{"compound": "H2O2* → 2 OH* on Cl-precovered Rh(111) (6.0 Cl/nm²)", "system": "surface cell area 1.01 nm²", "method": "optB88-vdW//rev-vdW-DF2", "remark": "the same calculation in rev-vdW-DF2 missed its lab check on clean surfaces' barriers; the saddle has no imaginary mode on a rigid slab; the saddle is mainly another motion than the bond's breaking; the clean surface's value is doubtful", "ETS(covered) − ETS(clean), both relative to the gas phase [eV]": -0.04}
{"compound": "the reaction MoH2Cp2* + H* → MoH2(Cp)* + CpH* on Mo(321) precovered with 10.8 H per nm²", "system": "1.67 nm² cell", "method": "RPBE//rev-vdW-DF2", "remark": "a lower path, on which other bonds change too, may exist; only an estimate, as no saddle converged; the clean surface's cell may differ in width; the clean surface's value is doubtful", "ETS(covered) − ETS(clean), both relative to the gas phase [eV]": 2.08}
{"compound": "the reaction Ru(cymene)(tmm)* + O* → Ru(cyclo[C(CH(CH3)2)CHCHC(CH2)CHCH])(tmm)* + OH* on Ru(0001) precovered with 5.0 O per nm²", "system": "1.59 nm² cell, cymene: p-cymene, tmm: trimethylenemethane", "method": "r2SCAN+rVV10//rev-vdW-DF2", "remark": "the same calculation in rev-vdW-DF2 missed its lab check on clean surfaces' barriers; the clean surface's cell may differ in width", "ETS(covered) − ETS(clean), both relative to the gas phase [eV]": 0.76}